DFT results

aqueous equilibrium [Ti(H2O)7]⁴⁺ + F⁻ ⇌ [TiF(H2O)5]³⁺ + 2 H2O / PBE0-D3(BJ)/SMD//B3LYP-D4 with 12 explicit outer waters (remark: the same calculation in ωB97M-V/SMD missed its lab check; the method's mean absolute error on like measurements is 2.2 log units) / log10 of the stability constant at 25 °C: 18.1
aqueous ligand substitution [VOF$_{3}$(H$_{2}$O)]⁻ + F⁻ → [VOF$_{4}$]²⁻ + H$_{2}$O / PBE0-D3(BJ)/SMD//B3LYP-D4 with no outer waters (remark: the same calculation in ωB97M-V/SMD missed its lab check; the method's mean absolute error on like measurements is 8.8 log units) / log10 of the stability constant at 25 °C: 11.4
complexation reaction [Ag(H$_{2}$O)$_{4}$]⁺ + C$_{2}$O$_{4}$²⁻ → [Ag(C$_{2}$O$_{4}$)(H$_{2}$O)$_{2}$]⁻ + 2 H$_{2}$O in water, ligand, in any protonation state: oxalate / ωB97M-V/SMD//B3LYP-D4 with 12 explicit outer waters (remark: this method missed its lab check; the method's mean absolute error on like measurements is 1.8 log units) / log10 of the stability constant at 25 °C: -0.8 / standard Gibbs free energy change for the reaction at 25 °C: 4.3 kJ/mol
the aqueous equilibrium [In(H2O)6]³⁺ + Br⁻ ⇌ [InBr(H2O)5]²⁺ + H2O / PBE0-D3(BJ)/SMD//B3LYP-D4 with no outer waters (remark: the same calculation in ωB97M-V/SMD missed its lab check; the method's mean absolute error on like measurements is 8.8 log units) / log10 of the stability constant at 25 °C: 12.4
ligand substitution [Cu(H$_{2}$O)$_{6}$]²⁺ + C$_{5}$H$_{5}$N ⇄ [Cu(C$_{5}$H$_{5}$N)(H$_{2}$O)$_{4}$]²⁺ + 2 H$_{2}$O in aqueous medium, ligand, in any protonation state: pyridine / ωB97M-V/SMD//B3LYP-D4 with 12 explicit outer waters (remark: this method missed its lab check; the method's mean absolute error on like measurements is 1.8 log units) / log10 of the stability constant at 25 °C: 5.8 / standard Gibbs free energy change for the reaction at 25 °C: -33.4 kJ/mol
formation of [Ca(H$_{2}$PO$_{4}$)(H$_{2}$O)$_{7}$]⁺ from [Ca(H$_{2}$O)$_{9}$]²⁺ and H$_{2}$PO$_{4}$⁻ with release of 2 H$_{2}$O in aqueous solution, ligand, in any protonation state: phosphate / LC-ωPBE-D3(BJ)/SMD//B3LYP-D4 with no outer waters (remark: the same calculation in ωB97M-V/SMD missed its lab check; the method's mean absolute error on like measurements is 8.8 log units) / log10 of the stability constant at 25 °C: 6.8
complexation reaction [Ga(C$_{3}$H$_{2}$O$_{4}$)(H$_{2}$O)$_{4}$]⁺ + C$_{3}$H$_{2}$O$_{4}$²⁻ → [Ga(C$_{3}$H$_{2}$O$_{4}$)$_{2}$(H$_{2}$O)$_{2}$]⁻ + 2 H$_{2}$O in water, ligand, in any protonation state: malonate / r2SCAN-D4/SMD//B3LYP-D4 with 12 explicit outer waters (remark: the same calculation in ωB97M-V/SMD missed its lab check; the method's mean absolute error on like measurements is 1.9 log units) / log10 of the stability constant at 25 °C: 7.6
reaction [Ru(H$_{2}$O)$_{6}$]³⁺ + C$_{2}$H$_{3}$O$_{2}$⁻ ⇌ [Ru(C$_{2}$H$_{3}$O$_{2}$)(H$_{2}$O)$_{5}$]²⁺ + H$_{2}$O in aqueous solution, ligand, in any protonation state: acetate / r2SCAN-D4/SMD//B3LYP-D4 with 12 explicit outer waters (remark: the same calculation in ωB97M-V/SMD missed its lab check; the method's mean absolute error on like measurements is 1.9 log units; a structure keeps a stray imaginary mode) / log10 of the stability constant at 25 °C: 5.5
[Cu(H$_{2}$O)$_{4}$]⁺(aq) + C$_{6}$H$_{15}$NO$_{3}$(aq) ⇌ [Cu(C$_{6}$H$_{15}$NO$_{3}$)(H$_{2}$O)]⁺(aq) + 3 H$_{2}$O, ligand, in any protonation state: triethanolamine / ωB97M-V/SMD//B3LYP-D4 with no outer waters (remark: this method missed its lab check; the method's mean absolute error on like measurements is 8.1 log units) / log10 of the stability constant at 25 °C: 7.9 / standard Gibbs free energy change for the reaction at 25 °C: -45.1 kJ/mol
the aqueous equilibrium [Ni(H2O)6]²⁺ + CH3O3S⁻ ⇌ [Ni(CH3O3S)(H2O)5]⁺ + H2O, ligand, in any protonation state: methanesulfonate / LC-ωPBE-D3(BJ)/SMD//B3LYP-D4 with no outer waters (remark: the same calculation in ωB97M-V/SMD missed its lab check; the method's mean absolute error on like measurements is 8.8 log units) / log10 of the stability constant at 25 °C: 3.1
binding of F⁻ to [SnF$_{2}$(H$_{2}$O)] in water to give [SnF$_{3}$]⁻ and H$_{2}$O / ωB97M-V/C-PCM//B3LYP-D4 with no outer waters (remark: the same calculation in ωB97M-V/SMD missed its lab check) / log10 of the stability constant at 25 °C: 18.8
the aqueous equilibrium [Fe(NH3)2(H2O)4]³⁺ + NH3 ⇌ [Fe(NH3)3(H2O)3]³⁺ + H2O / r2SCAN-D4/SMD//B3LYP-D4 with no outer waters (remark: the same calculation in ωB97M-V/SMD missed its lab check; the method's mean absolute error on like measurements is 8.8 log units) / log10 of the stability constant at 25 °C: 6.0
aqueous equilibrium [Hf(H2O)8]⁴⁺ + Cl⁻ ⇌ [HfCl(H2O)7]³⁺ + H2O / ωB97M-V/SMD//B3LYP-D4 with 12 explicit outer waters plus a DLPNO-CCSD(T) correction found without them (remark: the same calculation in ωB97M-V/SMD missed its lab check; the method's mean absolute error on like measurements is 2.3 log units) / log10 of the stability constant at 25 °C: -4.0
formation of [Mn(C$_{2}$H$_{3}$O$_{2}$)(H$_{2}$O)$_{4}$]⁺ from [Mn(H$_{2}$O)$_{6}$]²⁺ and C$_{2}$H$_{3}$O$_{2}$⁻ with release of 2 H$_{2}$O in aqueous solution, ligand, in any protonation state: acetate / r2SCAN-D4/SMD//B3LYP-D4 with 12 explicit outer waters (remark: the same calculation in ωB97M-V/SMD missed its lab check; the method's mean absolute error on like measurements is 1.9 log units; a structure keeps a stray imaginary mode) / log10 of the stability constant at 25 °C: 1.0
formation of [Fe(NH$_{2}$OH)$_{2}$(H$_{2}$O)$_{4}$]³⁺ from [Fe(NH$_{2}$OH)(H$_{2}$O)$_{5}$]³⁺ and NH$_{2}$OH in water with loss of H$_{2}$O, ligand, in any protonation state: hydroxylamine / ωB97M-V/SMD//B3LYP-D4 with 12 explicit outer waters (remark: this method missed its lab check; the method's mean absolute error on like measurements is 1.8 log units) / log10 of the stability constant at 25 °C: 2.0 / standard Gibbs free energy change for the reaction at 25 °C: -11.7 kJ/mol
reaction [Ga(H$_{2}$O)$_{6}$]³⁺ + CH$_{2}$N$_{5}$⁻ ⇌ [Ga(CH$_{3}$N$_{5}$)(OH)(H$_{2}$O)$_{4}$]²⁺ + H$_{2}$O in aqueous solution, ligand, in any protonation state: 5-aminotetrazolate / PBE0-D3(BJ)/SMD//B3LYP-D4 with 12 explicit outer waters (remark: the same calculation in ωB97M-V/SMD missed its lab check; the method's mean absolute error on like measurements is 2.2 log units) / log10 of the stability constant at 25 °C: 4.9